Simulation summary

EAM (force field) predicts that W3Ag (P2/m) (+0.5% biaxial strain in the (001) plane) has an E(ε) − E(0) of 1.132 meV/atom and an avg. in-plane stress (+ = tension) of 2.174 GPa.
PBEsol predicts that BaAg2TiSe4 (I222) (+2% biaxial strain in the (001) plane) has an E(ε) − E(0) of 3.994 meV/atom and an avg. in-plane stress (+ = tension) of 1.276 GPa.
MACE-MPA-0 (machine-learned potential) predicts that ordered Mg$_{0.25}$Cd$_{0.5}$Zn$_{0.25}$O (Pm, no. 6) (+5.4% shear, axes [100] and [010]) has an E(ε) − E(0) of 3.385 meV/atom and a shear stress component of 1.392 GPa.
PET-OMat-S (machine-learned potential) predicts that B$_{4}$N$_{3}$P (Cm, no. 8) ((001) in-plane biaxial strain of +0.75%) has an E(ε) − E(0) of 1.602 meV/atom and an avg. in-plane stress (+ = tension) of 4.507 GPa.